InCuF₆ (space group Pnn2), element: Li
functional: DFT (r2SCAN)
V_avg for Li intercalation: 5.39 V
theoretical specific capacity for lithium insertion: 90 mAh/g

Cr2F9 (space group P1), element: Li
functional: r²SCAN+U
V_avg for Li intercalation: 6.32 V
theoretical specific capacity for lithium insertion: 95 mAh/g

vanadium pentoxide (V₂O₅) (space group C2/m), element: Li
functional: r²SCAN+rVV10
V_avg for Li intercalation: 3.82 V
theoretical specific capacity for lithium insertion: 72 mAh/g

manganese dioxide (MnO₂) (space group C2/m), element: Li
functional: r²SCAN+U
V_avg for Li intercalation: 3.23 V
theoretical specific capacity for lithium insertion: 120 mAh/g

TiCr₂O₈ (space group C2/m), element: Li
functional: r²SCAN+U
V_avg for Li intercalation: 3.60 V
theoretical specific capacity for lithium insertion: 93 mAh/g

CrZnF₆ (space group R3̄), element: Li
functional: r²SCAN+U
V_avg for Li intercalation: 5.18 V
theoretical specific capacity for lithium insertion: 112 mAh/g

VO(AsO4) (space group Cc), element: Li
functional: DFT (r2SCAN)
V_avg for Li intercalation: 3.63 V
theoretical specific capacity for lithium insertion: 126 mAh/g

V₂Ti₂LiO₆ (space group C2), element: Li
functional: DFT (r2SCAN)
V_avg for Li intercalation: 1.20 V

OsNiSrO₆ (space group P312), element: Li
functional: r²SCAN+U
V_avg for Li intercalation: 2.84 V
theoretical specific capacity for lithium insertion: 61 mAh/g

YCu3O6 (space group C2/m), element: Li
functional: DFT (r2SCAN)
V_avg for Li intercalation: 3.62 V
theoretical specific capacity for lithium insertion: 70 mAh/g

SrMnAs₂O₈ (space group P3̄), element: Li
functional: r²SCAN+U
V_avg for Li intercalation: 3.74 V
theoretical specific capacity for lithium insertion: 123 mAh/g

manganese(III) fluoride (MnF₃) (space group C2/c), element: Li
functional: r²SCAN+U
V_avg for Li intercalation: 4.08 V
theoretical specific capacity for lithium insertion: 116 mAh/g

Cu₂IO₆ (space group P4₂/mnm), element: Li
functional: DFT (r2SCAN)
V_avg for Li intercalation: 3.22 V
theoretical specific capacity for lithium insertion: 75 mAh/g

cobalt tetrafluoride (CoF₄) (space group P2/c), element: Li
functional: r²SCAN+U
V_avg for Li intercalation: 6.90 V
theoretical specific capacity for lithium insertion: 97 mAh/g

Y2Cr3O12 (space group C2), element: Li
functional: r²SCAN+U
V_avg for Li intercalation: 2.87 V
theoretical specific capacity for lithium insertion: 99 mAh/g

MnCoF₈ (space group P1̄), element: Li
functional: DFT (r2SCAN)
V_avg for Li intercalation: 5.96 V
theoretical specific capacity for lithium insertion: 98 mAh/g

nickel dichromate (NiCr₂O₇) (space group C2), element: Li
functional: r²SCAN+U
V_avg for Li intercalation: 3.42 V
theoretical specific capacity for lithium insertion: 95 mAh/g

copper dichromate (CuCr₂O₇) (space group C2), element: Li
functional: r²SCAN+U
V_avg for Li intercalation: 3.83 V
theoretical specific capacity for lithium insertion: 94 mAh/g

Mn₂TeO₆ (space group P2₁/c), element: Li
functional: r²SCAN+U
V_avg for Li intercalation: 2.72 V
theoretical specific capacity for lithium insertion: 154 mAh/g